First-principles data

r2SCAN ΔSCF predicts that the metal atom (of those within 4 Å) whose 1s level changes most at interstitial H (charge +1) in amorphous mixed oxide of indium, gallium and zinc in the atomic proportions 2:2:1 (remark: not checked against measurements; a learned potential made the glass; some sites include a lasting rearrangement of the glass) has a Zn 2p ΔBE spread (1σ over the 11 selected sites that are Zn) of 0.30 eV.